Calculated properties

With WC, we obtain for TaNbC2 (space group R-3m) a density of states within about 0.2 eV of the Fermi level of 0.338 states/eV per atom and a mean Fermi velocity of 7.461 10⁵ m/s.

With DFT-r2SCAN, we obtain for SrGaAl2Si (space group P-3m1, no. 164) a density of states within about 0.2 eV of the Fermi level of 0.290 states/eV per atom.

Calculations on a sheet of Ni2SbTe2 (space group P6_3/mmc, no. 194) (3-layer stack) with r2SCAN+rVV10 yield a density of states within about 0.2 eV of the Fermi level of 0.456 states/eV per atom.

Calculations on a WMoSi4(100) slab (space group Cmmm, no. 65) (d_slab = 6.8 Å) with DFT-PBE yield a density of states within about 0.2 eV of the Fermi level of 0.659 states/eV per atom.

Calculations on a (110) slab of beta-brass (CuZn) (space group Pm-3m, no. 221) (d_slab = 6.2 Å) with DFT-PBEsol yield a density of states within about 0.2 eV of the Fermi level of 0.361 states/eV per atom.

With WC, we obtain for an alpha-Ti(0001) slab (space group P6_3/mmc, no. 194) (d_slab = 6.9 Å) a density of states within about 0.2 eV of the Fermi level of 2.067 states/eV per atom.

Calculations on a B32 LiZn(111) slab (d_slab = 14.0 Å) with DFT (LDA) (remark: doubtful) yield a density of states within about 0.2 eV of the Fermi level of 0.352 states/eV per atom.

Calculations on Ti4VCN4 (space group Immm, no. 71) with DFT-PBE yield a density of states within about 0.2 eV of the Fermi level of 0.460 states/eV per atom.